Compound, Space group, Theory, Lowest ω_opt(Γ) (< 0 if imaginary) [cm⁻¹], ⟨ε∞⟩, Direction-averaged n(0)
CaGeN2, R-3m, PBEsol, 125.7, 5.331, 2.309